Simulation summary

NbSnS4 [C2/m]
functional: PET-OMAD-S (machine-learned potential)
remark: doubtful: it includes the strain energy of another functional's geometry
formation energy from the elements: -0.70 eV/atom